Simulation summary

- initially bare Si0.5Ge0.5(100), with buckled dimers (p(2×2)), after adsorbing 0.8 HCl per nm², 1.23 nm² cell: r2SCAN+rVV10 (remark: from a provisional projection; one random arrangement of the alloy) mean H-Ge ICOHP (added H bonded to 1 Ge) -6.06 eV, mean H-Ge bond order ICOBI (added H bonded to 1 Ge) 0.93
- clean p(2×2)-reconstructed Ge(100) surface with asymmetric (buckled) dimers after uptake of 1.6 HCl/nm², 1.28 nm² cell: r2SCAN+rVV10 (remark: from a provisional projection) mean H-Ge ICOHP (added H bonded to 1 Ge) -6.08 eV, mean H-Ge bond order ICOBI (added H bonded to 1 Ge) 0.93